Calculated properties

La6GeTe3S2 (C2/m), substitutional P on the Te site (site 2 of 2), 1-in-9 replacement
functional: HSE06
substitution energy: 0.26 eV

BaMnCO3F2 (P63/m), neutral Ba-site vacancy, periodic cell with 48 atoms
functional: PBE0
net spin moment of the cell: 28 μB

YAlSi (P31m), neutral Si vacancy (next to 3 Al and 6 Y), 27-atom cell, from the pure elements
functional: r2SCAN
formation energy: 2.17 eV

gadolinium molybdate (P-421m), substitutional Ta on the Mo site (site 1 of 2), 1-in-6 replacement
functional: PBEsol
net spin moment of the cell: 27 μB
largest spin moment on one atom: 6.839 μB

WAl3 (Pmm2), neutral W on the Al site (site 1 of 3), periodic cell with 32 atoms
functional: rev-vdW-DF2
density of states within about 0.4 eV of the Fermi level: 0.387 states/eV per atom

cadmium carbodiimide (R-3m), substitutional Au on the Cd site, 1-in-8 replacement
functional: HSE12
calculated gap between filled and empty levels: 1.590 eV
net spin moment of the cell: 1 μB
largest spin moment on one atom: 0.489 μB

ScIn2AlN4 (R3m)
functional: MACE-MPA-0 (machine-learned potential)
bulk modulus: 190 GPa

niobium(IV) selenide (P63/mmc), substitutional Co on the Nb site (site 2 of 2), 1-in-12 replacement
functional: rVV10
remark: doubtful
net spin moment of the cell: 0.561 μB

Ni5Cu7 (P3m1), Mn substituting for Cu (site 6 of 7), 4.76% Mn
functional: PBEsol
density of states within about 0.4 eV of the Fermi level: 0.952 states/eV per atom
spin polarisation near the Fermi level: -35.59 %
net spin moment of the cell: 9.184 μB
largest spin moment on one atom: 3.339 μB

Ag2HgBr4 (I-4)
functional: r²SCAN+SOC
hole mass (harmonic mean over directions): 0.712 m_e

ScZr8, (10-10)-oriented film, film thickness ca. 7 Å, Miller–Bravais indices {11-20} in the hexagonal parent, Ti substitution at the outermost Zr positions
functional: mBEEF
net magnetic moment: 1.17 μB per atom

PdZnF4 (I-4), Br substituting for F, 1 in 16
functional: DD-r²SCANH+SOC
calculated widest gap near the Fermi level: 6.194 eV
calculated gap between filled and empty levels: 6.194 eV

KLiCu2Cl4(001) surface (I222), 12.0-Å-thick slab
functional: HISS
calculated band gap: 4.60 eV

Sr2VN3 (C2/c), (001) surface, 12.2 Å film
functional: HISS+SOC
calculated smallest direct gap: 3.309 eV

HfTaSe (P4/nmm), neutral Se interstitial, relative to the pure elements, supercell of 24 atoms
functional: rVV10
formation energy: 2.87 eV

Al2AsBi (I-42d)
functional: PBEsol
volume: 27.0 Å³ per atom